Calculated properties

Calculations on a Pd3Sn contact on 6H-SiC(000-1) with r2SCAN meta-GGA yield an interface energy per unit area of 0.98 J/m².
Calculations on a LuSi contact on GaN(10-10) with r2SCAN meta-GGA yield an interface energy per unit area of 0.94 J/m².
With r2SCAN meta-GGA, we obtain for a Mo3S4 contact on Si(111) an interface energy per unit area of 0.79 J/m².
With r2SCAN meta-GGA, we obtain for a NiP contact on ZnO(0001) an interface energy per unit area of 1.09 J/m².
With r2SCAN meta-GGA, we obtain for a LaPd3 contact on O-terminated diamond(100) an interface energy per unit area of -3.22 J/m².
Calculations on a Lu3Si5 contact on 4H-SiC(0001) with r2SCAN meta-GGA yield an interface energy per unit area of 1.31 J/m².
With r2SCAN meta-GGA, we obtain for a Eu contact on CdTe(001) an interface energy per unit area of -4.30 J/m².
Calculations on Ni on SiGe(001) with r2SCAN meta-GGA yield an interface energy per unit area of -0.88 J/m².
With r2SCAN meta-GGA, we obtain for an Os contact on 3C-SiC(100) an interface energy per unit area of 2.34 J/m².
With r2SCAN meta-GGA, we obtain for a La contact on F-terminated diamond(100) an interface energy per unit area of -3.47 J/m².
Calculations on a NbNi3 contact on Si(111) with r2SCAN meta-GGA yield an interface energy per unit area of -0.15 J/m².
Calculations on Pt7Cu on ZnO(0001) with r2SCAN meta-GGA yield an interface energy per unit area of 1.51 J/m².
Calculations on a Ta3Sn contact on SiGe(100) with r2SCAN meta-GGA yield an interface energy per unit area of 0.75 J/m².
With r2SCAN meta-GGA, we obtain for a La3Sn7 contact on AlGaN2(10-10) an interface energy per unit area of 0.97 J/m².
With r2SCAN meta-GGA, we obtain for a Ni2Ge contact on InP(100) an interface energy per unit area of 0.77 J/m².
Calculations on a Zr3Si2 contact on Si(111), with N segregated at the interface with r2SCAN meta-GGA yield an interface energy per unit area of -0.06 J/m².
With r2SCAN meta-GGA, we obtain for a PdSb2 contact on AlSb(110) an interface energy per unit area of 0.71 J/m².
Calculations on ZrNi3 on Ga2AsP(110) with r2SCAN meta-GGA yield an interface energy per unit area of 0.64 J/m².
Calculations on NbGa3 on AlN(000-1) with r2SCAN meta-GGA yield an interface energy per unit area of 1.86 J/m².
Calculations on a TiPt3 contact on Si(110) with r2SCAN meta-GGA yield an interface energy per unit area of -0.45 J/m².
Calculations on a HfGa3 contact on AlGaN2(0001) with r2SCAN meta-GGA yield an interface energy per unit area of 1.05 J/m².
Calculations on ScH2 on AlN(000-1) with r2SCAN meta-GGA yield an interface energy per unit area of 1.67 J/m².
With r2SCAN meta-GGA, we obtain for a V3Si contact on InGaP2(110) an interface energy per unit area of 0.44 J/m².
Calculations on a V3Sn contact on O-terminated diamond(100) with r2SCAN meta-GGA yield an interface energy per unit area of -3.39 J/m².
With r2SCAN meta-GGA, we obtain for a Zn contact on H-terminated diamond(111) an interface energy per unit area of -0.60 J/m².
With r2SCAN meta-GGA, we obtain for Pd3B on 3C-SiC(110) an interface energy per unit area of 0.78 J/m².
Calculations on a RhO2 contact on AlSb(110) with r2SCAN meta-GGA yield an interface energy per unit area of -6.77 J/m².
With r2SCAN meta-GGA, we obtain for HfC on 4H-SiC(0001) an interface energy per unit area of 1.66 J/m².
With r2SCAN meta-GGA, we obtain for CaPb3 on AlSb(001) an interface energy per unit area of 0.03 J/m².
Calculations on a Ta2B contact on β-Ga2O3(100) with r2SCAN meta-GGA yield an interface energy per unit area of -0.01 J/m².
Calculations on a VAu2 contact on diamond(111) with r2SCAN meta-GGA yield an interface energy per unit area of 2.60 J/m².
With r2SCAN meta-GGA, we obtain for a MgIn contact on InGaAs2(001) an interface energy per unit area of 0.25 J/m².